DFT results

| compound | symmetry | case | theory | remark | result |
|---|---|---|---|---|---|
| WMoTe4 | P-6m2 | +1% biaxial strain in the (0001) plane | optB88-vdW | - | energy relative to the unstrained structure 2.619 meV/atom; mean in-plane stress (negative in compression) 1.363 GPa |
| ordered W0.25Mo0.75SSe | P3m1 | +1.2% (0001) biaxial strain | GFN1-xTB (tight binding) | doubtful: it relaxed to a cell whose proportions differ from the given one's by over 8% | energy relative to the unstrained structure 2.943 meV/atom; mean in-plane stress (negative in compression) 2.087 GPa |
| Hf3Ti2NbN6 | Amm2 | +1.5% uniaxial strain parallel to [100] | PET-MAD-S 1.6 (machine-learned potential) | - | energy relative to the unstrained structure 3.617 meV/atom; σ_uniaxial (tensile > 0) 6.942 GPa |
| Na4H3F | Pm-3m | -0.5% uniaxial strain parallel to [110] | rev-vdW-DF2 | - | energy relative to the unstrained structure 0.061 meV/atom; σ_uniaxial (tensile > 0) -0.279 GPa |
| NbSe2 | - | sheet, ε_biax = +1.2% in plane | MACE-MPA-0 (machine-learned potential) | - | energy relative to the unstrained structure 2.864 meV/atom; average in-plane stress (tensile positive) 1.079 N/m |
| TiSi3O8 | R3m | -1.5% uniaxial strain parallel to [1-100] | rigid-ion Morse (force field) | - | energy relative to the unstrained structure -7.697 meV/atom; σ_uniaxial (tensile > 0) 1.825 GPa |
| CsSrCl3 | Cm | -1.5% uniaxial strain along [100] | PET-OMAD-S+D3(BJ) (machine-learned potential) | doubtful | energy relative to the unstrained structure 0.452 meV/atom; σ_uniaxial (tensile > 0) -0.289 GPa |
| ordered Ba0.5Ca0.5TiO3 | P4/mmm | shear strain of +4.5% between the [110] and [001] directions | CHGNet 0.3.0 (machine-learned potential) | - | energy relative to the unstrained structure 5.200 meV/atom; shear stress σ_s 3.107 GPa |
| In2Ga3N5 | R3m | -3.6% biaxial strain in the (0001) plane | PBEsol | - | energy relative to the unstrained structure 37.65 meV/atom; mean in-plane stress (negative in compression) -13.41 GPa |
| K4PbI6 | Pbam | +2% uniaxial strain parallel to [001] | SevenNet-l3i5 (machine-learned potential) | - | energy relative to the unstrained structure 0.963 meV/atom; σ_uniaxial (tensile > 0) 0.339 GPa |
| LiCu3Al4O8 | C2 | -1.5% biaxial strain in the (010) plane, other dimensions held | SevenNet-l3i5 (machine-learned potential) | - | energy relative to the unstrained structure 4.621 meV/atom; mean in-plane stress (negative in compression) -4.333 GPa |
| TiSiC2 | P6_3mc | -3% uniaxial strain parallel to [0001] | LAK | - | energy relative to the unstrained structure 11.87 meV/atom; σ_uniaxial (tensile > 0) -10.68 GPa |